Calculated properties

We ran r2SCAN on Ca<sub>2</sub>Zn<sub>17</sub> (R-3m) and found that its zz component of the Ca electric-field-gradient tensor in its principal axis system is 0.05 ×10²¹ V/m², its asymmetry parameter of the electric field gradient at Ca is 0.00, its abs(C<sub>Q</sub>) for Ca is 0.049 MHz and its highest nuclear quadrupole resonance frequency of calcium is 0.011 MHz.
We ran r2SCAN on RaSi<sub>6</sub>ON<sub>8</sub> (Imm2) and found that its zz component of the Ra electric-field-gradient tensor in its principal axis system is -18.9 ×10²¹ V/m², its asymmetry parameter of the electric field gradient at Ra is 0.60, its zz component of the O electric-field-gradient tensor in its principal axis system is 8.29 ×10²¹ V/m², its asymmetry parameter of the electric field gradient at O is 0.44, its abs(C<sub>Q</sub>) for O is 5.13 MHz and its highest nuclear quadrupole resonance frequency of oxygen is 1.49 MHz.
We ran r2SCAN on Rb<sub>2</sub>Sn(PO<sub>4</sub>)<sub>2</sub> (P-3) and found that its bulk modulus B is 47 GPa.
When Na<sub>4</sub>TlCu<sub>3</sub>F<sub>12</sub> (Im-3) is calculated with r²SCAN+U, the magnitude of the Cu spin magnetic moment with spin-orbit coupling is 0.60 μB and the total spin mag. moment incl. SO coupling is 2.00 μB per formula unit.